DFT results

[r2SCAN meta-GGA] K2FeNp3O12 (C2/m): formation energy = -2.58 eV/atom
[r2SCAN meta-GGA] Ta2NbIr (P4_2/mmc): formation energy = -0.53 eV/atom
[r2SCAN meta-GGA] NbNi2B4 (Immm): formation energy = -0.46 eV/atom
[r2SCAN+rVV10] TlSr2LaS4 (P2/m): formation energy = -2.05 eV/atom
[r2SCAN+rVV10] MgTcCl6 (C2/m): formation energy = -1.45 eV/atom
[r2SCAN+rVV10] AsSe5 (Cm): formation energy = 0.03 eV/atom
[r2SCAN+rVV10] TlPuSn2Br8 (P2/m): formation energy = -1.16 eV/atom
[r2SCAN meta-GGA] Ta4Nb3Co6 (R-3m): formation energy = -0.12 eV/atom